First-principles data

According to r2SCAN+rVV10, Cr_Mo in free-standing monolayer MoSi$_2$N$_4$ (remark: such values missed their lab check) has a (0/-1) defect level above the top of the valence band of 1.92 eV, a (0/-1) defect level below the bottom of the conduction band of -0.02 eV and a Fermi-level position of the 0/-1 charge-state transition, with the vacuum level as zero of -3.55 eV.

According to dielectric-dependent range-separated hybrid r2SCAN, an adatom of Au on free-standing puckered monolayer SnSe (remark: such values missed their lab check) has a (+1/-1) defect level above the top of the valence band of 1.23 eV, a (+1/-1) defect level below the bottom of the conduction band of 0.96 eV and a Fermi-level position of the +1/-1 charge-state transition, with the vacuum level as zero of -3.85 eV.

At the r2SCAN+rVV10 level, a single-atom Se adsorbate on free-standing penta-PdSe$_2$ monolayer (remark: such values missed their lab check) shows a (0/-1) defect level above the top of the valence band of 1.80 eV, a (0/-1) defect level below the bottom of the conduction band of -0.19 eV and a Fermi-level position of the 0/-1 charge-state transition, with the vacuum level as zero of -3.81 eV.

According to G₀W₀@r2SCAN + r2SCAN relaxation energies, La on Al's site in ScAl7N8 (Cm) (an ordered alloy, on the 2a site with 4 N neighbours at a mean 1.91 Å) (remark: less sure for a partly filled d or f shell; a charge may not be stable; the host's gap may be too narrow; not converged with the cell's size; not checked against measurements) has a (0/-1) defect level above the top of the valence band of 5.66 eV.

At the rev-vdW-DF2 level, gold atom replacing sulfur in a free-standing 2H-WS$_2$ monolayer (remark: such values missed their lab check) shows a (+1/0) defect level above the top of the valence band of 0.74 eV, a (+1/0) defect level below the bottom of the conduction band of 1.12 eV, a Fermi-level position of the +1/0 charge-state transition, with the vacuum level as zero of -5.19 eV, a (0/-1) defect level above the top of the valence band of 1.80 eV, a (0/-1) defect level below the bottom of the conduction band of 0.06 eV and a Fermi-level position of the 0/-1 charge-state transition, with the vacuum level as zero of -4.13 eV.

At the DFT (r2SCAN) level, substitutional Ni in diamond (carbon) (net spin 2 μB at charge 0 and 3 μB at charge -1) (remark: the spin is unsure; this method missed its lab check) shows a (0/-1) defect level above the top of the valence band of 2.25 eV and a (0/-1) defect level below the bottom of the conduction band of 2.11 eV. As measured, C (diamond, Fd-3m) has a defect level above the valence band of 3 eV (for Ni, substitutional Ni, 0/- transition (acceptor), photo-EPR).

According to DD-RSH-CAM, W at an interstitial site in GeSi$_3$ (P-4m2) (an ordered alloy) (remark: a lower state may be missing; spin-orbit coupling matters here, and is left out; less sure for a partly filled d or f shell; this method missed its lab check) has a (+1/0) defect level above the top of the valence band of 0.31 eV and a (+1/0) defect level below the bottom of the conduction band of 0.59 eV.

At the DD-RSH-CAM level, W incorporated on the Al sublattice in Al$_7$BN$_8$ (Cm) (an ordered alloy, on the 4b site with 4 N neighbours at a mean 1.90 Å) (remark: spin-orbit coupling matters here, and is left out; less sure for a partly filled d or f shell; the carriers may be the host's own; a charge may not be stable) shows a (-1/-2) defect level above the top of the valence band of 5.03 eV and a (-1/-2) defect level below the bottom of the conduction band of 0.89 eV.

At the hybrid DFT (HSE06) level, Sb incorporated on the Si sublattice in alpha-silicon nitride (P31c) (on the 6c site with 4 N neighbours at a mean 1.74 Å) (remark: the host's gap may be too narrow; this method missed its lab check) shows a (+1/-1) defect level above the top of the valence band of 3.16 eV and a (+1/-1) defect level below the bottom of the conduction band of 2.97 eV.

At the r2SCAN+rVV10 level, Si on Se's site in free-standing monolayer 1T-PtSe2 (remark: such values missed their lab check) shows a (+1/0) defect level above the top of the valence band of -0.10 eV, a (+1/0) defect level below the bottom of the conduction band of 1.67 eV, a Fermi-level position of the +1/0 charge-state transition, with the vacuum level as zero of -6.05 eV, a (0/-1) defect level above the top of the valence band of 1.49 eV, a (0/-1) defect level below the bottom of the conduction band of 0.08 eV and a Fermi-level position of the 0/-1 charge-state transition, with the vacuum level as zero of -4.46 eV.

According to rev-vdW-DF2, interstitial tellurium within the layer of free-standing single-layer 2H-WTe$_2$ (remark: an unsure charge correction; such values missed their lab check) has a (-1/-2) defect level above the top of the valence band of 1.67 eV, a (-1/-2) defect level below the bottom of the conduction band of -0.57 eV and a Fermi-level position of the -1/-2 charge-state transition, with the vacuum level as zero of -3.23 eV.

At the hybrid DFT (HSE06) level, Mn incorporated on the Si sublattice in sinoite (disilicon dinitride oxide) (in its lowest form at each charge) (remark: not checked against measurements) shows a (0/-1) defect level above the top of the valence band of 2.11 eV, a pressure coefficient of ε(0/-1) − E$_V$ of 38 meV/GPa and a pressure coefficient of E$_C$ − ε(0/-1) of 20 meV/GPa.

At the rev-vdW-DF2 level, Ti_Mo–V_Se complex in free-standing monolayer 2H-MoSe$_2$ (remark: such values missed their lab check) shows a (-1/-2) defect level above the top of the valence band of 1.42 eV, a (-1/-2) defect level below the bottom of the conduction band of 0.08 eV and a Fermi-level position of the -1/-2 charge-state transition, with the vacuum level as zero of -4.12 eV.

According to HISS, Re incorporated on the Si sublattice in 4H-silicon carbide (on the quasi-cubic site of Si, net spin 2 μB at charge +1 and 1 μB at charge 0) (remark: this method missed its lab check) has a (+1/0) defect level above the top of the valence band of 2.24 eV and a (+1/0) defect level below the bottom of the conduction band of 1.44 eV.

At the r2SCAN+rVV10 + SOC level, a single Ti atom adsorbed on the S side of free-standing 2H Janus WSSe monolayer (remark: such values missed their lab check) shows a (+2/+1) defect level above the top of the valence band of -0.18 eV, a (+2/+1) defect level below the bottom of the conduction band of 1.76 eV, a Fermi-level position of the +2/+1 charge-state transition, with the vacuum level as zero of -5.60 eV, a (+1/0) defect level above the top of the valence band of 0.43 eV, a (+1/0) defect level below the bottom of the conduction band of 1.15 eV and a Fermi-level position of the +1/0 charge-state transition, with the vacuum level as zero of -4.99 eV.

According to HSE06 on r2SCAN geometries, an extra Mo atom in hydrogenated amorphous silicon carbonitride (SiCN:H) with 39% H (mean over cells' lowest sites) (remark: not checked against measurements; the glass is a bond-switching model) has a (+3/+2) defect level above the top of the valence band of 0.10 eV, a (+2/+1) defect level above the top of the valence band of 1.03 eV and a (+1/0) defect level above the top of the valence band of 1.77 eV.

According to DD-RSH-CAM + a hydrogenic model with r2SCAN's band mass, Zr incorporated on the In sublattice in zinc blende indium antimonide (F-43m) (remark: an unsure finite-size correction; spin-orbit coupling matters here, and is left out; less sure for a partly filled d or f shell; this method missed its lab check) has a (+1/0) defect level above the top of the valence band of 0.44 eV and a (+1/0) defect level below the bottom of the conduction band of 0.00 eV.

At the hybrid DFT (HSE06) level, interstitial Si in alpha-quartz SiO2 (P3221) (net spin 0 μB at charge +2 and 1 μB at charge +1, in a metastable form at charge +1) shows a (+2/+1) defect level above the top of the valence band of 4.86 eV and a (+2/+1) defect level below the bottom of the conduction band of 2.97 eV.

At the r2SCAN+rVV10 + SOC level, Hf_Mo–V_S complex in free-standing monolayer 2H-MoS$_2$ (remark: such values missed their lab check) shows a (-1/-2) defect level above the top of the valence band of 1.67 eV, a (-1/-2) defect level below the bottom of the conduction band of 0.05 eV and a Fermi-level position of the -1/-2 charge-state transition, with the vacuum level as zero of -4.45 eV.

According to hybrid DFT (HSE06), interstitial Ga in β-gallium(III) oxide (C2/m) (in its lowest form at each charge) (remark: not checked against measurements) has a (+3/+1) defect level above the top of the valence band of 3.57 eV, a pressure coefficient of ε(+3/+1) − E$_V$ of 9 meV/GPa and a pressure coefficient of E$_C$ − ε(+3/+1) of 38 meV/GPa.

At the hybrid DFT (HSE06) level, B incorporated on the Ti sublattice in tausonite (STO) (remark: the host's gap is unsure; not checked against measurements) shows a (+3/-1) defect level above the top of the valence band of 1.01 eV and a (+3/-1) defect level below the bottom of the conduction band of 2.32 eV.

According to G₀W₀@r2SCAN + r2SCAN relaxation energies, As incorporated on the N sublattice in YAl$_3$N$_4$ (yttrium aluminum nitride) (Cm) (an ordered alloy, on the 2a site with 4 Al neighbours at a mean 2.02 Å) (remark: a lower state may be missing; a charge may not be stable; the host's gap may be too narrow; not converged with the cell's size; not checked against measurements) has a (+2/+1) defect level above the top of the valence band of 0.92 eV and a (+1/0) defect level above the top of the valence band of 0.71 eV.

According to hybrid DFT (HSE06), a complex of substitutional Pt and H at an interstitial site in diamond cubic silicon (net spin 1 μB at charge 0 and 0 μB at charge -1) (remark: the spin is unsure) has a (0/-1) defect level above the top of the valence band of 0.68 eV and a (0/-1) defect level below the bottom of the conduction band of 0.46 eV.

At the r2SCAN+rVV10 with HSE06 band edges level, interstitial Mo in γ-InSe (R3m) (remark: a lower state may be missing; less sure for a partly filled d or f shell; a charge may not be stable; an unsure finite-size correction) shows a (+3/+2) defect level above the top of the valence band of 0.29 eV and a (+3/+2) defect level below the bottom of the conduction band of 0.86 eV.

According to hybrid DFT (HSE06), Ni incorporated on the Al sublattice in 2H-aluminum nitride (net spin 2 μB at charge +1 and 3 μB at charge 0) has a (+1/0) defect level above the top of the valence band of 0.19 eV and a (+1/0) defect level below the bottom of the conduction band of 5.40 eV.

At the r2SCAN with HSE06 band edges level, La on Nb's site in ferroelectric LiNbO3 (R3c) (remark: less sure for a partly filled d or f shell; an unsure finite-size correction; the host's gap is unsure) shows a (+4/+2) defect level above the top of the valence band of 1.14 eV and a (+4/+2) defect level below the bottom of the conduction band of 3.89 eV.

According to hybrid DFT (HSE06), N at an interstitial site in hafnia (HfO$_2$) (Pca2$_1$) (remark: a lower state may be missing; the host's gap may be too narrow; this method missed its lab check) has a (+1/0) defect level above the top of the valence band of 2.22 eV, a (+1/0) defect level below the bottom of the conduction band of 3.85 eV, a (0/-1) defect level above the top of the valence band of 2.69 eV, a (0/-1) defect level below the bottom of the conduction band of 3.39 eV, a (-1/-3) defect level above the top of the valence band of 3.54 eV and a (-1/-3) defect level below the bottom of the conduction band of 2.53 eV.

According to hybrid DFT (HSE06), Ru incorporated on the Ti sublattice in PZT 50/50 (Pb$_2$ZrTiO$_6$) (R3m) (remark: less sure for a partly filled d or f shell; the host's gap is unsure) has a (+1/0) defect level above the top of the valence band of 1.50 eV, a (+1/0) defect level below the bottom of the conduction band of 2.43 eV, a (0/-1) defect level above the top of the valence band of 2.09 eV, a (0/-1) defect level below the bottom of the conduction band of 1.83 eV, a (-1/-2) defect level above the top of the valence band of 2.74 eV and a (-1/-2) defect level below the bottom of the conduction band of 1.18 eV.

According to DFT (r2SCAN), Ru incorporated on the Zr sublattice in monoclinic zirconium dioxide (net spin 1 μB at charge -3 and 0 μB at charge -4, in a metastable form at charge -3) (remark: one charge is never the lowest (negative U); this method missed its lab check) has a (-3/-4) defect level above the top of the valence band of 3.71 eV and a (-3/-4) defect level below the bottom of the conduction band of 0.44 eV.

At the r2SCAN with HSE06 band edges level, interstitial W in HfSiO4 (I41/amd) (remark: a lower state may be missing; spin-orbit coupling matters here, and is left out; less sure for a partly filled d or f shell; the host's gap may be too narrow) shows a (+2/+1) defect level above the top of the valence band of 4.29 eV and a (+2/+1) defect level below the bottom of the conduction band of 2.95 eV.

At the PBEsol on r2SCAN geometries level, copper interstitial in amorphous Y$_2$O$_3$ (mean over cells' lowest sites) (remark: not checked against measurements; a learned potential made the glass) shows a (+2/+1) defect level above the top of the valence band of 0.77 eV.

At the DD-RSH-CAM level, interstitial W in B4C (Cm) (remark: a lower state may be missing; spin-orbit coupling matters here, and is left out; less sure for a partly filled d or f shell; this method missed its lab check) shows a (0/-1) defect level above the top of the valence band of 2.74 eV, a (0/-1) defect level below the bottom of the conduction band of 1.27 eV, a (-1/-2) defect level above the top of the valence band of 3.22 eV and a (-1/-2) defect level below the bottom of the conduction band of 0.80 eV.